Computed values

crystal  system  theory  remark  result
a-Si3N4 with 4.3 NH2/nm² and 4.3 NH/nm²  etch step (*N)3Si(NH2) + H2O(g) → (*N)2Si(NH2)(OH) + *NH (H2O breaking the Si-N back bond), initial d(Si-N) = 1.73, 1.73, 1.79, 1.79 Å at the reacting Si, 1.79 Å bond broken, cell area 1.16 nm²  r2SCAN+rVV10  its edge-sharing tetrahedra may be unusually reactive; one patch of a glass that a learned potential made; one site of one small amorphous model; the surface is metastable, as it has a lower form  ΔE_ZPE for forming the product from the separated reactants 0.13 eV
bilayer-stepped 4H-SiC(000-1), otherwise H-saturated  reaction BH3(g) → BH2* + H* (dissociative adsorption) at two neighbouring atoms of a step's edge (bare Si and bare Si), A = 2.62 nm² per surface cell  r2SCAN+rVV10  a structure isn't fully relaxed; its electronic state is in doubt  difference in zero-point energy between the product and the separated reactants (product minus reactants) 0.10 eV
NH2- and H-covered (10-10) face of AlN (one NH2 on each topmost aluminum, one H on each topmost nitrogen)  etch step *Al + *NH2 + HBr(g) → *Al-Br + NH3(g) (HBr turning NH2 into NH3), simulation cell of 0.93 nm²  r2SCAN+rVV10  -  vibrational zero-point energy of the separated products relative to that of the separated reactants 0.09 eV
Si(111):H (1 H per top Si)  etch step (*Si)Si(OH)3 + H2O2(g) → *Si(OH) + Si(OH)4(g) (H2O2 breaking the last Si-Si back bond; once the site has reacted with 2 H2O), simulation cell of 1.15 nm²  r2SCAN+rVV10  may include the relief of strain in an etched pit  vibrational zero-point energy of the separated products relative to that of the separated reactants 0.02 eV
hydrogenated amorphous silicon nitride (SiN:H) with 20% H (modelled as Si44N62H26)  reaction Si-N + HF → Si-F + H-N of one molecule with one Si-N bond, at one 1.8 Å bond picked as typical, with the attacked Si bonded to 4 N, and the leaving N to 3 Si at angles of 113° and 140° to the bond  r2SCAN+rVV10  the glass is a bond-switching model; the attacked bond doesn't fully break  ΔZPE of reaction (vs. free molecule + bare glass) 0.14 eV
a-GeO2  reaction Ge-O + HF → Ge-F + H-O of one molecule with one Ge-O bond, for cleavage of one 1.73 Å bond selected for a low transition-state energy, where the attacked Ge has 4 O neighbors and the departing O has 2 Ge neighbors, with an Ge–O–Ge angle of 130°  r2SCAN+rVV10  a learned potential made the glass; other bonds change too; the attacked bond doesn't fully break  ΔZPE of reaction (vs. free molecule + bare glass) 0.10 eV
O-precovered Ru(0001) (0.25 ML, hcp hollows, 2×2 overlayer)  reaction SiH3(NiPr2) → SiH3* + NiPr2* (dissociative adsorption), A = 1.01 nm² per surface cell  r2SCAN+rVV10  other bonds change too  difference in zero-point energy between the product and the separated reactants (product minus reactants) -0.12 eV
a-SiC:H with 42 at.% H (modeled as Si40C44H60)  reaction Si-H + H2 → Si-H + H2 of one molecule with one Si-H bond, for one representative 1.48 Å bond, attacked Si with Si–H 1.48 Å and Si–C 1.84, 1.88 and 1.95 Å, leaving H bonded to 1 Si  r2SCAN+rVV10  the glass is a bond-switching model; an exchange, so it measures only a rearrangement of the glass  ΔE_ZPE for the reaction of the free gas with the empty glass, with the by-product removed to the gas phase 0.00 eV
H-covered Si(001)-(2×1) with unrebonded SB step edges, apart from the reacting sites  reaction Br* + H* → HBr(g) (recombinative desorption) at two neighbouring atoms of a step's edge (Si-Br and Ge-H), A = 4.73 nm² per surface cell  r2SCAN+rVV10  a state with two lone dangling bonds may have a lower, spin-polarized form; its electronic state is in doubt  ΔZPE of reaction (to separated products) -0.08 eV
clean InP(110) surface  reaction N (adatom) + P (top layer) → N (top layer) + P (adatom) (an adatom's exchange into the top layer), A = 1.47 nm² per surface cell  r2SCAN+rVV10  -  ZPE correction to the reaction energy 0.00 eV
OH-terminated a-InGaZnO4, 6.9 OH/nm²  etch step *In + *OH + HF(g) + NH3(g) → *In-F + H2O(g) + NH3(g) (HF turning OH into H2O, with NH3 as the proton's relay, with its F going to In), surface area of 1.16 nm² per cell  r2SCAN+rVV10  one patch of a glass that a learned potential made; other bonds change too; the surface is metastable, as it has a lower form  difference in zero-point vibrational energy between the separated products and the separated reactants 0.00 eV
OH-covered a-SiO2 with 4.1 OH nm⁻²  reaction O-H* + (O)2GaEt* → (O)3Ga* + C2H6 (later ligand exchange; following O-H* + GaEt3 → O-GaEt2* + C2H6 and then O-H* + O-GaEt2* → (O)2GaEt* + C2H6; the grafted Ga is bonded to two O of the surface), A = 1.45 nm² per surface cell  r2SCAN+rVV10  may be largely strain; one patch of a glass that a learned potential made  ΔZPE of reaction (to separated products) -0.04 eV
a-Hf2Si2O5N2  reaction Si-O + HF → Si-F + H-O of one molecule with one Si-O bond, at one 1.59 Å bond picked as typical, with the attacked Si bonded to 2 O and 2 N, and the leaving O to 1 Si and 1 Hf at an angle of 171° to the bond  r2SCAN+rVV10  a learned potential made the glass; other bonds change too; the attacked bond doesn't fully break  ΔZPE of reaction (vs. free molecule + bare glass) 0.12 eV
a-TiSi2O6  reaction Ti-O + H2O → Ti-OH + H-O of one molecule with one Ti-O bond, scission of one typical 1.8 Å bond, first shell of attacked Ti: 5 O, of departing O: 1 Si + 1 Ti, O-centered angle involving this bond 123°  r2SCAN+rVV10  a learned potential made the glass; other bonds change too; the attacked bond doesn't fully break  ΔZPE of reaction (vs. free molecule + bare glass) 0.10 eV
Ag(111) with 3.5 F per nm² on its terrace  etch step *AgF + *F → AgF2(g) (the Ag is an adatom, and takes F from the terrace), 1.15 nm² cell  r2SCAN+rVV10  the open-shell product is less sure  ΔZPE of reaction with the products at infinite separation 0.01 eV
a-HfO2  reaction Hf-O + H2O → Hf-OH + H-O of one molecule with one Hf-O bond, scission of a representative 2.48 Å bond, with 7 O around the attacked hafnium and 3 Hf around the leaving oxygen, whose other bonds lie 96° and 138° from it  r2SCAN+rVV10  a learned potential made the glass; other bonds change too; includes a lasting rearrangement of the glass; the search may have missed a lower form  ΔZPE of reaction (vs. free molecule + bare glass) 0.13 eV
a-TiO2  reaction Ti-O + H2O → Ti-OH + H-O of one molecule with one Ti-O bond, single typical site: bond length 1.77 Å, Ti under attack with 6 O neighbors, departing O with 2 Ti neighbors and a bond angle of 155°  r2SCAN+rVV10  a learned potential made the glass; other bonds change too; the attacked bond doesn't fully break  ΔZPE of reaction (vs. free molecule + bare glass) 0.13 eV
pristine Mo(110) surface  reaction MoOCl4 → MoOCl3* + Cl* (dissociative adsorption), A = 1.12 nm² per surface cell  r2SCAN+rVV10  -  difference in zero-point energy between the product and the separated reactants (product minus reactants) 0.00 eV
hydroxylated tetragonal SrTiO3(001), SrO-ended, with 3.3 OH that bridge two Sr and 3.3 lattice OH per nm²  etch step *Sr + *OH + HCl(g) + H2O(g) → *Sr-Cl + H2O(g) + H2O(g) (HCl turning OH into H2O, with H2O as the proton's relay, with its Cl going to Sr), surface area of 1.21 nm² per cell  r2SCAN+rVV10  the surface is metastable, as it has a lower form  difference in zero-point vibrational energy between the separated products and the separated reactants 0.08 eV
hydrogenated amorphous SiCN with 39 atomic percent hydrogen (simulated as Si36N22C28H54)  reaction Si-N + NH3 → Si-NH2 + H-N of one molecule with one Si-N bond, one typical site, r(Si–N) = 1.72 Å, CN of attacked Si = 2 N + 2 C, CN of leaving N = 3 Si, θ(Si–N–Si) = 113°, 121° from the reacting bond  r2SCAN+rVV10  the glass is a bond-switching model; other bonds change too; the attacked bond doesn't fully break  ΔZPE of reaction (vs. free molecule + bare glass) 0.12 eV
clean GaN(10-10) surface  etch step HCl(g) → Cl (on 1 Ga) + H (on 1 N) (HCl splitting its H-Cl bond, starting over Ga and N), simulation cell of 0.99 nm²  r2SCAN+rVV10  -  ΔE_ZPE for forming the product from the separated reactants 0.17 eV
bare Pt(111)  reaction RuCp2 → Ru(C5H5)* + C5H5* (dissociative adsorption), 1.07 nm² cell  r2SCAN+rVV10  its electronic state is in doubt  difference in zero-point energy between the product and the separated reactants (product minus reactants) -0.04 eV
W(110) with 3.5 Cl/nm² on the terrace  etch step *WCl + *Cl → WCl2(g) (the W is an adatom, and takes Cl from the terrace), surface area of 1.13 nm² per cell  r2SCAN+rVV10  the open-shell product is less sure  ΔZPE of reaction with the products at infinite separation -0.04 eV
a-HfAl2O5  reaction Al-O + HF → Al-F + H-O of one molecule with one Al-O bond, attack on the Al of an AlO4 unit at one 1.8 Å bond chosen for a low saddle point, leaving O shared by 3 Al at 120° and 131° to that bond  r2SCAN+rVV10  a learned potential made the glass; other bonds change too; the molecule falls apart with no barrier; includes a lasting rearrangement of the glass  ΔZPE of reaction (vs. free molecule + bare glass) 0.11 eV
clean Si(001)-(2×1) under −3.0% biaxial strain  reaction Al (second layer) + Si (top layer) → Al (top layer) + Si (second layer) (direct exchange between the top two layers; the two bonded atoms swap places directly, with no adatom or vacancy to help), A = 2.22 nm² per surface cell  r2SCAN+rVV10  the reference surface relaxed to a lower form  ZPE correction to the reaction energy 0.00 eV
Re(0001) with 8.6 O/nm² on the terrace  etch step *ReO2 + *O → ReO3(g) (the Re is an adatom, and takes O from the terrace), surface area of 1.05 nm² per cell  r2SCAN+rVV10  the open-shell product is less sure  ΔZPE of reaction with the products at infinite separation -0.04 eV
hydroxylated α-Al2O3(0001) with 15.3 bridging OH/nm²  reaction O-H* + Ta(NMe2)5 → O-Ta(NMe2)4* + HNMe2 (first ligand exchange), A = 1.37 nm² per surface cell  r2SCAN+rVV10  other bonds change too  zero-point vibrational contribution to the energy of reaction, from isolated reactants to isolated products -0.01 eV
Au(111) with 0.9 Cl per nm² on its terrace  etch step *AuCl + *Cl → AuCl2(g) (the Au is an adatom, and takes Cl from the terrace), 1.16 nm² cell  r2SCAN+rVV10  the open-shell product is less sure  ΔZPE of reaction with the products at infinite separation -0.01 eV